Calculated properties

LAK on r2SCAN geometries gives an O atom (neighbours Zn at 1.83 Å (which has 3 O), In at 2.07 Å (6 O), In at 2.08 Å (5 O); 2.52 Å from the defect) at an O vacancy holding two H (charge +1; as two H on metals; the missing O was bonded to 2 In, 1 Ga and 1 Zn; nearest metals In at 2.1 Å, In at 2.1 Å, Ga at 2.3 Å, Zn at 2.8 Å and Ga at 3.3 Å) in amorphous In-Ga-Zn oxide (In:Ga:Zn = 3:1:2) (remark: a learned potential made the glass; this form is never the stable one in HSE06) a contact hyperfine parameter for O-17 of -26.7 MHz, a principal ¹⁷O HFCC (smallest in magnitude) of -3.4 MHz, an oxygen-17 principal hyperfine parameter A of intermediate magnitude of -3.5 MHz and a ¹⁷O hyperfine tensor eigenvalue of greatest magnitude of -73.3 MHz.
r2SCAN gives an O atom (neighbours Zn at 1.92 Å (which has 4 O), Zn at 2.10 Å (4 O), In at 2.12 Å (5 O), In at 2.29 Å (4 O); 2.8 Å from the defect) at an O vacancy (charge +1; the missing O was bonded to 3 In and 1 Zn; nearest metals In at 1.9 Å, In at 2.1 Å, In at 2.7 Å, Zn at 2.7 Å and In at 3.6 Å) in amorphous InGaZnO_x (In/Ga/Zn molar ratio 5/1/3) (remark: not checked against measurements; a learned potential made the glass; it may ionize in a larger cell; this form is never the stable one in HSE06) a contact hyperfine parameter for O-17 of -49.8 MHz, a principal ¹⁷O HFCC (smallest in magnitude) of -40.7 MHz, an oxygen-17 principal hyperfine parameter A of intermediate magnitude of -41.0 MHz and a ¹⁷O hyperfine tensor eigenvalue of greatest magnitude of -67.8 MHz.
r2SCAN predicts that an O atom (neighbours Ga at 1.82 Å (which has 4 O), Zn at 1.89 Å (4 O), In at 2.04 Å (3 O); 3.11 Å from the defect) at an O vacancy (charge +1; the missing O was bonded to 1 In, 1 Ga and 1 Zn; nearest metals In at 1.9 Å, Zn at 2.0 Å, Ga at 2.6 Å, Ga at 3.7 Å and Ga at 3.9 Å) in amorphous InGaZnO_x (In/Ga/Zn molar ratio 1/2/1) (remark: not checked against measurements; a learned potential made the glass; this form is never the stable one in HSE06) has a contact hyperfine parameter for O-17 of -41.6 MHz, a principal ¹⁷O HFCC (smallest in magnitude) of -30.3 MHz, an oxygen-17 principal hyperfine parameter A of intermediate magnitude of -30.7 MHz and a ¹⁷O hyperfine tensor eigenvalue of greatest magnitude of -63.8 MHz.
r2SCAN predicts that an O atom (neighbours Zn at 1.90 Å (which has 4 O), In at 2.06 Å (5 O), In at 2.11 Å (4 O); 2.69 Å from the defect) at an O vacancy holding one H (charge 0; as H on metal; the missing O was bonded to 1 In, 1 Ga and 1 Zn; nearest metals Ga at 1.7 Å, Zn at 1.9 Å, Zn at 2.9 Å, In at 3.1 Å and In at 3.6 Å) in low-density amorphous InGaZnO4 (5.24 g/cm³) (remark: not checked against measurements; a learned potential made the glass; it may ionize in a larger cell) has a contact hyperfine parameter for O-17 of -94.0 MHz, a principal ¹⁷O HFCC (smallest in magnitude) of -85.0 MHz, an oxygen-17 principal hyperfine parameter A of intermediate magnitude of -86.0 MHz and a ¹⁷O hyperfine tensor eigenvalue of greatest magnitude of -112 MHz.
LAK on r2SCAN geometries gives an O atom (neighbours In at 2.19 Å (which has 5 O), In at 2.19 Å (6 O), In at 2.23 Å (4 O), In at 2.38 Å (6 O); 2.92 Å from the defect) at an O vacancy (charge +1; the missing O was bonded to 4 In; nearest metals In at 1.9 Å, In at 2.1 Å, In at 2.4 Å, In at 2.9 Å and In at 3.7 Å) in amorphous indium-zinc oxide (5:1 In:Zn) (remark: not checked against measurements; a learned potential made the glass; it may ionize in a larger cell; this form is never the stable one in HSE06) a contact hyperfine parameter for O-17 of -83.0 MHz, a principal ¹⁷O HFCC (smallest in magnitude) of -71.0 MHz, an oxygen-17 principal hyperfine parameter A of intermediate magnitude of -72.0 MHz and a ¹⁷O hyperfine tensor eigenvalue of greatest magnitude of -106 MHz.
LAK on r2SCAN geometries predicts that an O atom (neighbours Ga at 1.88 Å (which has 5 O), Ga at 1.94 Å (5 O), Ga at 2.00 Å (4 O), Ga at 2.22 Å (5 O); 2.22 Å from the defect) at an O vacancy (charge +1; the missing O was bonded to 3 Ga; nearest metals Ga at 1.7 Å, Ga at 1.9 Å, Ga at 2.4 Å, Ga at 3.3 Å and Ga at 3.6 Å) in Ga2O3 with an amorphous structure (remark: not checked against measurements; a learned potential made the glass; this form is never the stable one in HSE06) has a contact hyperfine parameter for O-17 of -85.0 MHz, a principal ¹⁷O HFCC (smallest in magnitude) of -75.0 MHz, an oxygen-17 principal hyperfine parameter A of intermediate magnitude of -76.0 MHz and a ¹⁷O hyperfine tensor eigenvalue of greatest magnitude of -105 MHz.
LAK on r2SCAN geometries gives an O atom (neighbours Ga at 1.86 Å (which has 4 O), Ga at 1.93 Å (5 O), In at 2.04 Å (5 O); 2.59 Å from the defect) at interstitial H (charge 0; as unbonded H; nearest metals Ga at 2.2 Å, Ga at 2.9 Å, Ga at 3.0 Å, Ga at 3.1 Å and Ga at 3.1 Å) in amorphous In-Ga oxide (In:Ga = 1:5) (remark: a learned potential made the glass; this form is never the stable one in HSE06) a contact hyperfine parameter for O-17 of -9.7 MHz, a principal ¹⁷O HFCC (smallest in magnitude) of -3.2 MHz, an oxygen-17 principal hyperfine parameter A of intermediate magnitude of -3.6 MHz and a ¹⁷O hyperfine tensor eigenvalue of greatest magnitude of -22.3 MHz.
HSE06 on r2SCAN geometries gives an O atom (neighbours Ga at 1.86 Å (which has 4 O), In at 2.13 Å (4 O), In at 2.24 Å (6 O); 2.14 Å from the defect) at an O vacancy holding one H (charge 0; as H on metal; the missing O was bonded to 1 In, 1 Ga and 2 Zn; nearest metals Ga at 1.6 Å, Zn at 1.9 Å, In at 2.6 Å, Zn at 2.6 Å and Zn at 3.6 Å) in amorphous InGaZnO_x (In/Ga/Zn molar ratio 1/3/2) (remark: not checked against measurements; a learned potential made the glass; it may ionize in a larger cell; this form is never the stable one in HSE06) a contact hyperfine parameter for O-17 of -70.0 MHz, a principal ¹⁷O HFCC (smallest in magnitude) of -52.0 MHz, an oxygen-17 principal hyperfine parameter A of intermediate magnitude of -52.0 MHz and a ¹⁷O hyperfine tensor eigenvalue of greatest magnitude of -107 MHz.
r2SCAN predicts that an O atom (neighbours Zn at 1.94 Å (which has 4 O), Zn at 1.95 Å (4 O), Zn at 2.02 Å (4 O), In at 2.30 Å (4 O); 3.5 Å from the defect) at an O vacancy (charge +1; the missing O was bonded to 1 In and 3 Zn; nearest metals In at 2.2 Å, Zn at 2.4 Å, Zn at 2.5 Å, Zn at 2.6 Å and Zn at 3.3 Å) in amorphous indium-zinc oxide (1:2 In:Zn) (remark: not checked against measurements; a learned potential made the glass; the structure isn't a minimum in HSE06; it may ionize in a larger cell; this form is never the stable one in HSE06) has a contact hyperfine parameter for O-17 of -63.8 MHz, a principal ¹⁷O HFCC (smallest in magnitude) of -52.0 MHz, an oxygen-17 principal hyperfine parameter A of intermediate magnitude of -52.1 MHz and a ¹⁷O hyperfine tensor eigenvalue of greatest magnitude of -87.4 MHz.
HSE06 on r2SCAN geometries predicts that an O atom (neighbours Ga at 1.81 Å (which has 5 O), Ga at 1.83 Å (3 O), Zn at 2.04 Å (5 O); 2.73 Å from the defect) at an O vacancy (charge +1; the missing O was bonded to 1 In and 2 Ga; nearest metals Ga at 1.6 Å, Ga at 2.0 Å, In at 2.5 Å, Zn at 3.4 Å and Zn at 3.5 Å) in amorphous In-Ga-Zn oxide (In:Ga:Zn = 2:1:2) (remark: not checked against measurements; a learned potential made the glass; the structure isn't a minimum in HSE06; it may ionize in a larger cell; this form is never the stable one in HSE06) has a contact hyperfine parameter for O-17 of -50.4 MHz, a principal ¹⁷O HFCC (smallest in magnitude) of -40.0 MHz, an oxygen-17 principal hyperfine parameter A of intermediate magnitude of -40.5 MHz and a ¹⁷O hyperfine tensor eigenvalue of greatest magnitude of -70.8 MHz.
r2SCAN gives an O atom (neighbours Ga at 1.87 Å (which has 4 O), Ga at 1.88 Å (3 O), Ga at 2.10 Å (6 O); 2.67 Å from the defect) at an O vacancy (charge +1; the missing O was bonded to 2 In and 2 Ga; nearest metals Ga at 1.8 Å, In at 2.5 Å, Ga at 2.6 Å, In at 2.8 Å and Ga at 3.4 Å) in amorphous indium-gallium oxide (2:1 In:Ga) (remark: not checked against measurements; a learned potential made the glass; it may ionize in a larger cell; this form is never the stable one in HSE06) a contact hyperfine parameter for O-17 of -84.0 MHz, a principal ¹⁷O HFCC (smallest in magnitude) of -72.0 MHz, an oxygen-17 principal hyperfine parameter A of intermediate magnitude of -72.0 MHz and a ¹⁷O hyperfine tensor eigenvalue of greatest magnitude of -108 MHz.
HSE06 on r2SCAN geometries gives an O atom (neighbours Ga at 1.85 Å (which has 3 O), Zn at 2.01 Å (4 O), Zn at 2.06 Å (4 O), Zn at 2.08 Å (4 O); 2.84 Å from the defect) at an O vacancy (charge +1; the missing O was bonded to 2 Ga and 1 Zn; nearest metals Ga at 1.6 Å, Ga at 1.9 Å, Zn at 2.2 Å, Zn at 3.0 Å and Zn at 3.4 Å) in amorphous gallium-zinc oxide (1:5 Ga:Zn) (remark: not checked against measurements; a learned potential made the glass; the structure isn't a minimum in HSE06; this form is never the stable one in HSE06) a contact hyperfine parameter for O-17 of -29.2 MHz, a principal ¹⁷O HFCC (smallest in magnitude) of -19.4 MHz, an oxygen-17 principal hyperfine parameter A of intermediate magnitude of -19.7 MHz and a ¹⁷O hyperfine tensor eigenvalue of greatest magnitude of -48.5 MHz.
LAK on r2SCAN geometries gives an O atom (neighbours Ga at 1.80 Å (which has 4 O), Ga at 1.98 Å (5 O), In at 2.16 Å (4 O); 3.56 Å from the defect) at an O vacancy (charge +1; the missing O was bonded to 1 In, 1 Ga and 1 Zn; nearest metals Ga at 1.7 Å, Zn at 2.0 Å, In at 2.1 Å, In at 3.2 Å and Zn at 3.5 Å) in amorphous InGaZnO_x (In/Ga/Zn molar ratio 2/3/1) (remark: not checked against measurements; a learned potential made the glass; this form is never the stable one in HSE06) a contact hyperfine parameter for O-17 of -31.8 MHz, a principal ¹⁷O HFCC (smallest in magnitude) of -23.0 MHz, an oxygen-17 principal hyperfine parameter A of intermediate magnitude of -23.1 MHz and a ¹⁷O hyperfine tensor eigenvalue of greatest magnitude of -49.3 MHz.
HSE06 on r2SCAN geometries gives an O atom (neighbours Ga at 1.84 Å (which has 4 O), Ga at 1.86 Å (3 O), Zn at 1.95 Å (4 O); 3.28 Å from the defect) at an O vacancy (charge +1; the missing O was bonded to 2 Ga and 1 Zn; nearest metals Ga at 1.9 Å, Zn at 2.0 Å, Ga at 2.2 Å, Ga at 3.2 Å and Ga at 3.5 Å) in amorphous gallium-zinc oxide (2:1 Ga:Zn) (remark: not checked against measurements; a learned potential made the glass; this form is never the stable one in HSE06) a contact hyperfine parameter for O-17 of -45.6 MHz, a principal ¹⁷O HFCC (smallest in magnitude) of -36.7 MHz, an oxygen-17 principal hyperfine parameter A of intermediate magnitude of -37.1 MHz and a ¹⁷O hyperfine tensor eigenvalue of greatest magnitude of -63.1 MHz.
LAK on r2SCAN geometries predicts that an O atom (neighbours Zn at 1.90 Å (which has 3 O), Zn at 1.95 Å (4 O), In at 2.08 Å (5 O); 2.34 Å from the defect) at interstitial H (charge 0; as H on metal; nearest metals Zn at 1.7 Å, Zn at 1.9 Å, In at 2.1 Å, In at 2.7 Å and Zn at 3.1 Å) in amorphous In-Zn oxide (In:Zn = 1:3) (remark: a learned potential made the glass; the structure isn't a minimum in HSE06; this form is never the stable one in HSE06) has a contact hyperfine parameter for O-17 of -31.1 MHz, a principal ¹⁷O HFCC (smallest in magnitude) of -13.7 MHz, an oxygen-17 principal hyperfine parameter A of intermediate magnitude of -14.1 MHz and a ¹⁷O hyperfine tensor eigenvalue of greatest magnitude of -65.4 MHz.
r2SCAN gives an O atom (neighbours Ga at 1.86 Å (which has 3 O), Zn at 1.97 Å (4 O), In at 2.15 Å (5 O); 2.86 Å from the defect) at an O vacancy (charge +1; the missing O was bonded to 1 Ga and 2 Zn; nearest metals Ga at 1.7 Å, Zn at 2.0 Å, Zn at 2.1 Å, Zn at 3.0 Å and Ga at 3.5 Å) in amorphous InGaZnO_x (In/Ga/Zn molar ratio 2/1/3) (remark: not checked against measurements; a learned potential made the glass; this form is never the stable one in HSE06) a contact hyperfine parameter for O-17 of -38.8 MHz, a principal ¹⁷O HFCC (smallest in magnitude) of -28.6 MHz, an oxygen-17 principal hyperfine parameter A of intermediate magnitude of -28.7 MHz and a ¹⁷O hyperfine tensor eigenvalue of greatest magnitude of -59.1 MHz.
r2SCAN predicts that an O atom (neighbours Ga at 1.81 Å (which has 3 O), Zn at 1.99 Å (4 O), In at 2.11 Å (6 O); 2.96 Å from the defect) at an O vacancy (charge +1; the missing O was bonded to 1 Ga and 2 Zn; nearest metals Zn at 1.8 Å, Ga at 1.9 Å, Zn at 2.3 Å, Zn at 3.5 Å and Zn at 3.6 Å) in amorphous InGaZnO_x (In/Ga/Zn molar ratio 1/1/4) (remark: not checked against measurements; a learned potential made the glass; this form is never the stable one in HSE06) has a contact hyperfine parameter for O-17 of -54.9 MHz, a principal ¹⁷O HFCC (smallest in magnitude) of -37.1 MHz, an oxygen-17 principal hyperfine parameter A of intermediate magnitude of -37.7 MHz and a ¹⁷O hyperfine tensor eigenvalue of greatest magnitude of -89.9 MHz.
r2SCAN predicts that an O atom (neighbours Zn at 1.90 Å (which has 3 O), Zn at 1.94 Å (4 O), Zn at 2.00 Å (4 O), In at 2.26 Å (5 O); 2.7 Å from the defect) at an O vacancy holding two H (charge +1; as two H on metals; the missing O was bonded to 4 Zn; nearest metals Zn at 1.8 Å, Zn at 1.9 Å, Zn at 2.3 Å, Zn at 2.4 Å and Zn at 3.1 Å) in amorphous indium-zinc oxide (1:5 In:Zn) (remark: a learned potential made the glass; the structure isn't a minimum in HSE06; this form is never the stable one in HSE06) has a contact hyperfine parameter for O-17 of -10.5 MHz, a principal ¹⁷O HFCC (smallest in magnitude) of 2.1 MHz, an oxygen-17 principal hyperfine parameter A of intermediate magnitude of 2.2 MHz and a ¹⁷O hyperfine tensor eigenvalue of greatest magnitude of -35.8 MHz.
LAK on r2SCAN geometries predicts that an O atom (neighbours Ga at 1.96 Å (which has 5 O), Ga at 1.97 Å (5 O), In at 2.21 Å (4 O), In at 2.28 Å (6 O); 3.82 Å from the defect) at an O vacancy holding one H (charge 0; as H on metal; the missing O was bonded to 1 In, 1 Ga and 1 Zn; nearest metals Ga at 1.9 Å, In at 2.0 Å, Zn at 2.3 Å, In at 2.8 Å and Ga at 3.0 Å) in amorphous InGaZnO_x (In/Ga/Zn molar ratio 3/2/1) (remark: not checked against measurements; a learned potential made the glass; it may ionize in a larger cell; this form is never the stable one in HSE06) has a contact hyperfine parameter for O-17 of -67.7 MHz, a principal ¹⁷O HFCC (smallest in magnitude) of -57.5 MHz, an oxygen-17 principal hyperfine parameter A of intermediate magnitude of -57.7 MHz and a ¹⁷O hyperfine tensor eigenvalue of greatest magnitude of -87.9 MHz.
LAK on r2SCAN geometries predicts that an O atom (neighbours Ga at 1.84 Å (which has 4 O), Ga at 1.86 Å (3 O), Zn at 1.94 Å (4 O); 3.36 Å from the defect) at an O vacancy holding one H (charge 0; as H on metal; the missing O was bonded to 3 Ga; nearest metals Ga at 1.7 Å, Ga at 2.2 Å, Ga at 2.3 Å, Zn at 3.2 Å and Ga at 3.5 Å) in amorphous gallium-zinc oxide (5:1 Ga:Zn) (remark: not checked against measurements; a learned potential made the glass; this form is never the stable one in HSE06) has a contact hyperfine parameter for O-17 of -74.0 MHz, a principal ¹⁷O HFCC (smallest in magnitude) of -63.7 MHz, an oxygen-17 principal hyperfine parameter A of intermediate magnitude of -63.9 MHz and a ¹⁷O hyperfine tensor eigenvalue of greatest magnitude of -94.3 MHz.
LAK on r2SCAN geometries predicts that an O atom (neighbours Zn at 1.86 Å (which has 3 O), Ga at 1.87 Å (4 O), In at 2.27 Å (6 O); 3.2 Å from the defect) at an O vacancy (charge +1; the missing O was bonded to 1 In, 1 Ga and 2 Zn; nearest metals In at 1.8 Å, Zn at 2.4 Å, Zn at 2.4 Å, Ga at 2.7 Å and Zn at 3.4 Å) in amorphous InGaZnO_x (In/Ga/Zn molar ratio 1/1/2) (remark: not checked against measurements; a learned potential made the glass; this form is never the stable one in HSE06) has a contact hyperfine parameter for O-17 of -18.5 MHz, a principal ¹⁷O HFCC (smallest in magnitude) of -7.6 MHz, an oxygen-17 principal hyperfine parameter A of intermediate magnitude of -8.0 MHz and a ¹⁷O hyperfine tensor eigenvalue of greatest magnitude of -39.7 MHz.
LAK on r2SCAN geometries gives an O atom (neighbours Ga at 1.83 Å (which has 3 O), Zn at 1.94 Å (4 O), Zn at 1.98 Å (4 O); 2.82 Å from the defect) at an O vacancy holding one H (charge 0; as H on metal; the missing O was bonded to 2 Ga and 1 Zn; nearest metals Zn at 1.8 Å, Ga at 1.9 Å, Ga at 2.1 Å, Zn at 3.4 Å and Ga at 3.5 Å) in amorphous gallium-zinc oxide (1:1 Ga:Zn) (remark: not checked against measurements; a learned potential made the glass; this form is never the stable one in HSE06) a contact hyperfine parameter for O-17 of -33.9 MHz, a principal ¹⁷O HFCC (smallest in magnitude) of -22.8 MHz, an oxygen-17 principal hyperfine parameter A of intermediate magnitude of -23.5 MHz and a ¹⁷O hyperfine tensor eigenvalue of greatest magnitude of -55.6 MHz.
LAK on r2SCAN geometries predicts that an O atom (neighbours Ga at 1.94 Å (which has 4 O), Ga at 2.00 Å (4 O), Ga at 2.01 Å (4 O); 1.81 Å from the defect) at an O vacancy (charge +1; the missing O was bonded to 3 Ga; nearest metals Ga at 1.8 Å, Ga at 2.0 Å, Ga at 2.2 Å, Zn at 2.9 Å and Ga at 2.9 Å) in amorphous InGaZnO_x (In/Ga/Zn molar ratio 1/4/1) (remark: not checked against measurements; a learned potential made the glass; it may ionize in a larger cell; this form is never the stable one in HSE06) has a contact hyperfine parameter for O-17 of -114 MHz, a principal ¹⁷O HFCC (smallest in magnitude) of -107 MHz, an oxygen-17 principal hyperfine parameter A of intermediate magnitude of -107 MHz and a ¹⁷O hyperfine tensor eigenvalue of greatest magnitude of -127 MHz.
r2SCAN predicts that an O atom (neighbours Zn at 1.94 Å (which has 3 O), Zn at 1.97 Å (4 O), Zn at 2.00 Å (4 O), Zn at 2.12 Å (5 O); 3.02 Å from the defect) at an O vacancy (charge +1; the missing O was bonded to 1 In, 1 Ga and 2 Zn; nearest metals Zn at 1.8 Å, Zn at 1.9 Å, Ga at 2.3 Å, In at 2.5 Å and Zn at 2.8 Å) in amorphous InGaZnO_x (In/Ga/Zn molar ratio 1/3/6) (remark: not checked against measurements; a learned potential made the glass; this form is never the stable one in HSE06) has a contact hyperfine parameter for O-17 of -47.5 MHz, a principal ¹⁷O HFCC (smallest in magnitude) of -37.7 MHz, an oxygen-17 principal hyperfine parameter A of intermediate magnitude of -37.8 MHz and a ¹⁷O hyperfine tensor eigenvalue of greatest magnitude of -66.8 MHz.
HSE06 on r2SCAN geometries predicts that an O atom (neighbours Ga at 1.84 Å (which has 4 O), In at 2.11 Å (4 O), In at 2.18 Å (5 O); 3.23 Å from the defect) at an O vacancy (charge +1; the missing O was bonded to 4 In; nearest metals In at 1.9 Å, In at 2.3 Å, In at 2.5 Å, In at 2.7 Å and In at 3.6 Å) in amorphous In-Ga-Zn oxide (In:Ga:Zn = 2:1:1) (remark: not checked against measurements; a learned potential made the glass; this form is never the stable one in HSE06) has a contact hyperfine parameter for O-17 of -49.3 MHz, a principal ¹⁷O HFCC (smallest in magnitude) of -40.4 MHz, an oxygen-17 principal hyperfine parameter A of intermediate magnitude of -40.7 MHz and a ¹⁷O hyperfine tensor eigenvalue of greatest magnitude of -66.8 MHz.
HSE06 on r2SCAN geometries gives an O atom (neighbours Zn at 1.87 Å (which has 3 O), In at 2.08 Å (4 O), In at 2.17 Å (6 O); 2.66 Å from the defect) at an O vacancy (charge +1; the missing O was bonded to 2 In and 2 Zn; nearest metals In at 1.9 Å, Zn at 2.2 Å, In at 2.3 Å, Zn at 2.6 Å and In at 3.4 Å) in amorphous In-Ga-Zn oxide (In:Ga:Zn = 4:2:3) (remark: not checked against measurements; a learned potential made the glass; this form is never the stable one in HSE06) a contact hyperfine parameter for O-17 of -40.6 MHz, a principal ¹⁷O HFCC (smallest in magnitude) of -29.2 MHz, an oxygen-17 principal hyperfine parameter A of intermediate magnitude of -29.5 MHz and a ¹⁷O hyperfine tensor eigenvalue of greatest magnitude of -63.2 MHz.